{"compound": "Al-doped wurtzite Ga0.75Sc0.25N with Al on 8.33% of cation sites", "system": "stress-free, single Ga32Sc12Al4N48 special quasirandom structure, collective polarization reversal through the hexagonal-BN-like intermediate", "method": "DFT-r2SCAN", "switched charge density along c divided by two (Ps) [μC/cm2]": 120.8}
{"compound": "reaction MoCp2* → Mo(Cp)* + (Cp)* on Mo/N-terminated β-Mo2N(001)", "method": "optB88-vdW//rev-vdW-DF2", "remark": "this method puts whole depositions too far uphill", "energy change of the surface reaction, each species adsorbed on its own [eV]": -0.02}
{"compound": "electron-impact ion-pair formation from gas-phase GeClI3 giving GeI3⁺ and Cl⁻", "method": "ωB97M-V//ωB97X-D3(BJ)", "remark": "not checked against measurements", "thermodynamic energy threshold E_thr at 0 K [eV]": 7.57}
{"compound": "gaseous Cu(acac)(N2)", "system": "name: (acetylacetonato)(dinitrogen)copper", "method": "ωB97M-V//ωB97X-D3(BJ)", "C 2p weight in the hole orbital created by vertical ionization [%]": 57, "O 2p weight in the hole orbital created by vertical ionization [%]": 35, "RMS radius of the orbital vacated by vertical ionization [Å]": 1.8}
{"compound": "reaction Ru(MeCp)* + H* → Ru* + MeCpH* on Ru(0001)", "system": "MeCpH: 1-methylcyclopentadiene", "method": "harmonic transition-state theory on optB88-vdW//rev-vdW-DF2", "remark": "the same calculation in rev-vdW-DF2 missed its lab check on barriers; the path may rise further; only an estimate, as no saddle converged", "log₁₀(k1/s⁻¹), forward step, per site with θ = 1 for each adsorbed reactant, T = 200 °C": -4.5, "log₁₀(k1/s⁻¹), forward step, per site with θ = 1 for each adsorbed reactant, T = 300 °C": -1.8, "log₁₀(k1/s⁻¹), forward step, per site with θ = 1 for each adsorbed reactant, T = 400 °C": 0.0, "log10 of the backward rate constant in site⁻¹ s⁻¹ at 300 °C and unit coverages": 6.6}
{"compound": "gaseous RhBr(CO)2", "system": "name: bromodicarbonylrhodium", "method": "ωB97X-D3(BJ)", "zero point energy (ZPE) [eV]": 0.482, "lowest harmonic frequency [cm-1]": 62, "highest vibrational frequency in the harmonic approximation [cm-1]": 2211}
{"compound": "transition state for the gas-phase protolysis reaction MoO2I2 + HCOOH → MoO2(HCOO)I + HI", "system": "singlet pathway", "method": "ωB97X-D3(BJ)", "length of the forming H–I bond [Å]": 1.65, "forming-bond H-I Mayer BO": 0.86}
{"compound": "aqueous equilibrium [Bi(NH3)3(H2O)3]³⁺ + NH3 + H2O ⇌ [Bi(NH3)4(H2O)4]³⁺", "method": "ωB97M-V/C-PCM//B3LYP-D4 with no outer waters", "remark": "the same calculation in ωB97M-V/SMD missed its lab check", "log₁₀ K_bind (25 °C)": 7.6}
{"compound": "F on O's site in amorphous InGaZnO4 (cooled at 270 K/ps)", "system": "at an O site originally bonded to Zn at 1.93 Å, In at 2.06 Å, In at 2.13 Å", "method": "DFT-r2SCAN", "remark": "a learned potential made the glass; not checked against measurements; one site in one model", "incorporation energy of ½F2 into the O vacancy (initial charge 0, final charge +1, Fermi energy at the CBM, negative if exothermic) [eV]": -5.15, "incorporation energy of ½F2 into the O vacancy (initial charge +2, final charge +1, Fermi energy at the CBM, negative if exothermic) [eV]": -4.50}
{"compound": "P at the Σ3 (110) twist grain boundary in bcc Mo", "system": "1.19 solute atoms per nm²", "method": "DFT-r2SCAN", "remark": "this method missed its lab check", "lowest segregation energy E_seg,min with respect to the most stable solute site in bulk Mo (negative if bound) [eV]": -0.43}
{"compound": "amorphous In-Ga-Zn-O (In:Ga:Zn = 1:3:2)", "system": "O atom (bonded to 2 Ga and 1 Zn; 3.08 Å from the defect) at an O vacancy holding one H (charge +1; as H on metal; the missing O was bonded to 2 In and 1 Ga; nearest metals Ga at 1.8 Å, In at 2.1 Å, In at 2.2 Å, Ga at 3.1 Å and Ga at 3.2 Å)", "method": "DFT-r2SCAN", "remark": "not checked against measurements; a learned potential made the glass; without the cell's charged background, about 0.2 eV higher per unit of positive charge; with the core hole its sign may differ", "O 1s XPS binding energy shift (initial-state approximation) referenced to the mean of all O sites in the defect-free film [eV]": 0.51, "defect-induced initial-state shift in the O 1s binding energy of the same atom [eV]": 0.16}
{"compound": "extra rhodium atom in organosilicate glass (SiCOH) in which every Si bears one methyl group", "system": "most stable site in each amorphous cell, cell-averaged", "method": "DD-PBE0 on r²SCAN geometries", "remark": "not checked against measurements; the glass is a bond-switching model; this method may prefer other sites", "charge-state transition level (+/2+) referenced to the VBM [eV]": 2.48, "charge-state transition level (0/+) referenced to the VBM [eV]": 4.91}
{"compound": "gas-phase ion-pair formation e⁻ + OPh → Ph⁺ + O⁻ + e⁻", "system": "parent molecule: phenoxyl radical", "method": "ωB97M-V//ωB97X-D3(BJ)", "remark": "not checked against measurements", "thermodynamic energy threshold E_thr at 0 K [eV]": 12.11}
{"compound": "a-In-Zn-O (In:Zn = 1:3) containing an H_i defect", "method": "DFT-r2SCAN", "remark": "a learned potential made the glass; not checked against measurements; some of its traps are shallow in r2SCAN, and may ionise in a larger cell", "s.d. over sites of ΔE(hydride → OH next to two trapped electrons) for q = -1 [eV]": 0.44}
{"compound": "gaseous C2H5I", "system": "name: iodoethane", "method": "ωB97M-V without VV10//ωB97X-D3(BJ)", "remark": "not checked against measurements", "isotropic static electronic polarizability [Å³]": 9.26}
{"compound": "V_O defect in the interface region of a-HfO2 on a-Al2O3", "system": "layer: amorphous Al2O3, distance from interface 2: 0.5 Å, bonded atoms: 2 Al + 1 Hf", "method": "HISS", "remark": "one site in one model; a nearby site is lower; a lower state of another sort isn't counted; not converged with the cell's size; a lower structure may be missing; the same calculation in HSE06 missed its lab check", "defect level (+2/0) above EV of a-HfO2 [eV]": 3.52}
{"compound": "α-AlF3(01-12) with one added AlF3 unit", "system": "reaction AlCl3* → AlCl3(g) at the added Al atom (originally bonded to 5 F), 1.92 nm² cell", "method": "rev-vdW-DF2//r²SCAN+rVV10", "remark": "not checked against measurements; a state may be metastable", "E_des of the etch product [eV]": 2.37}
{"compound": "OSG network (SiCOH) of composition Si32C16O48H32 whose bridging units are 25% CH2", "system": "reaction Si-O + HF → Si-F + H-O of one molecule with one Si-O bond, attack at the Si of one SiO3C1 unit, 1.63 Å bond picked for low saddle-point energy, leaving O shared by 2 Si with a bridging angle of 138°", "method": "transition-state theory on r²SCAN+rVV10", "remark": "not checked against measurements; the glass is a bond-switching model; may be several orders of magnitude too high; the highest of 2 saddles; no tunnelling or back reaction", "decadic logarithm of the rate coefficient in s⁻¹ for a molecule in the site neighbouring the bond at 25 °C": -2.0, "base-10 logarithm of the per-bond reaction rate in s⁻¹ under equilibrium with the gas phase (p = 1 bar, T = 25 °C)": -2.0}
{"compound": "rutile tin(IV) oxide", "space_group": "P42/mnm, No. 136", "system": "F_i center, ground-state configuration along the migration path", "method": "DFT-HSE06", "remark": "not checked against measurements", "relaxation volume (charge state -1, electron reservoir at the VBM) [Å³]": 2.3, "relaxation volume for q = -1, EF at the CBM [Å³]": -6.5}
{"compound": "aluminium nitride", "system": "(H_i–V_Al) defect complex, charge 0, Cs symmetry, atom: the defect's H, with 1 N as neighbours", "method": "DFT-r2SCAN", "remark": "the ground state's spin is unsure", "H···N distance to the nearest acceptor that the N–H bond points toward [Å]": 2.51, "N···N distance to the nearest acceptor that the N–H bond points toward [Å]": 3.27, "∠N–H···N (nearest acceptor faced by N–H) [degrees]": 131}
{"compound": "wurtzite GaN with Mg on 33.3% of the cation sites and Nb on 16.7% of the cation sites", "system": "stress-free, one quasi-random Ga24Mg16Nb8N48 cell", "method": "r²SCAN+rVV10", "remark": "not checked against measurements", "clamped static relative permittivity perpendicular to the c axis": 11.15, "static dielectric tensor component ε33 at fixed strain": 13.39}
{"compound": "neutral Mo atom interacting with a neutral Ag atom in vacuum", "system": "lowest electronic state found, classical scattering, repulsive part of the potential, vs. center-of-mass energy", "method": "scalar-relativistic PBE0", "remark": "not checked against measurements", "transport cross-section σtr at E = 100 eV [Å²]": 4.86, "transport cross-section σtr at E = 300 eV [Å²]": 3.11, "transport cross-section σtr at E = 1000 eV [Å²]": 1.81, "transport cross-section σtr at E = 3000 eV [Å²]": 0.981}
{"compound": "bare RuAl(110)", "system": "surface Ru atom (bonded to 6 Al and 4 Ru, and to C and Al of the adsorbate; 0.2 Å above the adsorbate-free surface's top heavy atom) beside intact adsorbed AlEt3, coverage 1.00 per nm²", "method": "r²SCAN ΔSCF on r²SCAN+rVV10 geometries", "remark": "its lab check passed, but had no case like this; its calibration, in a metal, may not carry over", "Ru 3d5/2 core-electron binding energy (CEBE) from EF on a scale anchored to one measured line [eV]": 278.93}
{"compound": "gas-phase reaction CuCl(OH2) → CuCl + H2O", "method": "a collision-limit estimate on ωB97M-V//PBE0-D3(BJ)", "remark": "not checked against measurements", "upper-limit estimate of log10(k∞ / s⁻¹) at T = 200 °C": 4.3, "upper-limit estimate of log10(k∞ / s⁻¹) at T = 300 °C": 6.4, "upper-limit estimate of log10(k∞ / s⁻¹) at T = 400 °C": 7.8}